Computed values

Na₃Sn, slab model of the (100) surface, approx. thickness 10 Å, La instead of the outermost Na by GGA-PBEsol → E_vac − EF 2.9 eV
half-Heusler ZrCoBi, (110) facet, film thickness 6.6 Å by r²SCAN → surface energy σ 1.6 J/m2
BaPbHfZrO₆ (space group Pmmm) by r²SCAN (remark: doubtful) → conduction-band effective mass 0.67 mₑ
VWCN (space group R3m), (112̄0) facet, film thickness 4.5 Å by GGA-PBE → calculated band gap 0.0 eV
Mg₂ZnO₃ (space group Immm), (010) facet, film thickness 8.5 Å by PBEsol+D3(BJ) (remark: doubtful: it includes the strain energy of another functional's geometry) → surface energy σ 1.6 J/m2
TiSi (space group Cmmm), (100) facet, film thickness 3.6 Å by GGA-PBEsol (remark: doubtful: it includes the strain energy of another functional's geometry) → surface energy σ 1.7 J/m2
BaSrTi₂O₆ (space group R3m) by GGA-PBE (remark: doubtful: it includes the strain energy of another functional's geometry) → formation energy referenced to the R3m phases of BaTiO₃ and SrTiO₃ 7.409 meV atom⁻¹
WV₂MoO₁₀ (space group P4̄) by PBE+D3(BJ) → maximum local spin moment 0.886 μ_B